Calculated properties

| compound | symmetry | method | mean electron effective mass [m_e] |
|---|---|---|---|
| GaSc3O6 | #146 | DFT-r2SCAN | 1.89 |